Computed values

At the r2SCAN+rVV10 level, a neutral Cl vacancy in Cs2MnCl6 [Fm-3m] (36-atom cell) shows a cell spin magnetic moment of 13 μB and a maximum local spin moment of 3.666 μB.